Calculated properties

Within PBEsol, As1 Ga2 In1 N2 (Imm2) ((001)-plane biaxial strain: +1.5%, cell clamped out of plane) is found to have an electronic density of states near the Fermi level (within about 0.2 eV) of 0.160 states/eV per atom, an E(ε) − E(0) of 5.591 meV atom⁻¹ and an average in-plane stress (σxx + σyy)/2 (tensile > 0) of 3.611 GPa.
C2 Hf3 P1 (P-3m1) was studied in LDA, where its electronic density of states near the Fermi level (within about 0.2 eV) equals 0.200 states/eV per atom.
Within AM05, Ag1 Ni1 Ti2 (P4/mmm) is found to have an electronic density of states near the Fermi level (within about 0.2 eV) of 1.250 states/eV per atom and an avg. Fermi velocity vF of 2.812 10⁵ m/s.
Within vdW-DF-cx, TiMoS3Se (P3m1) (+0.75% uniaxial strain along [11-20]) is found to have an electronic density of states near the Fermi level (within about 0.2 eV) of 0.360 states/eV per atom, an E(ε) − E(0) of 0.544 meV atom⁻¹ and a σ (uniaxial, tension positive) of 1.184 GPa.
O1 Te3 Zn4 (P-43m) (+3% equibiaxial strain in (001)) was studied in AM05 (remark: doubtful), where its electronic density of states near the Fermi level (within about 0.2 eV) equals 0.203 states/eV per atom.
Au1 Ba1 Ge3 (I4mm) was studied in r2SCAN+SOC, where its electronic density of states near the Fermi level (within about 0.2 eV) equals 0.232 states/eV per atom.
Within SCAN, CaTiNiAs2 (I-4m2) is found to have an electronic density of states near the Fermi level (within about 0.2 eV) of 0.203 states/eV per atom.
Within SOGGA, NbCrN (P4/nmm) (+1.5% shear strain between [100] and [001]) is found to have an electronic density of states near the Fermi level (within about 0.2 eV) of 0.371 states/eV per atom, an E(ε) − E(0) of 1.013 meV atom⁻¹ and a tangential stress of 1.969 GPa.